Calculated properties

crystal & space group & system & theory & remark & energy of formation [eV/atom] \\
\hline
β-Mn-type Al$_{2}$Mo$_{3}$C & - & - & HSE & doubtful: it includes the strain energy of another functional's geometry & -0.19 \\
TaSn2S6 & C2/m & sheet, 1 layer & BEEF-vdW & doubtful: it includes the strain energy of another functional's geometry & -0.56 \\
Ta2Te3 & P21/m & - & r²SCAN & - & -0.36 \\
cubic Sc$_{3}$SiC & Pm$\bar{3}$m, cubic & - & SevenNet-l3i5 (machine-learned potential) & - & -0.73 \\
Y5Ag & P4/mmm & - & SOGGA & doubtful: it includes the strain energy of another functional's geometry & -0.05 \\
monoclinic ZnCd$_{5}$O$_{6}$ & C2/m, monoclinic & - & HSE & - & -1.08 \\
tetragonal Rb$_{4}$Cs$_{4}$TeSe$_{3}$ & I4mm, tetragonal & - & SevenNet-0 (machine-learned potential) & - & -1.07 \\
cubic InAgLaSr & F$\bar{4}$3m, cubic & - & SevenNet-l3i5 (machine-learned potential) & - & -0.38 \\